PBEsol run on ordered In0.5Ga0.5Al5N5As in P1 finished: energy of formation = -0.95 eV/atom
mTASK run on hexagonal HoH3O3(0001), 3.5 Å film finished: net moment = 0.57 μB/atom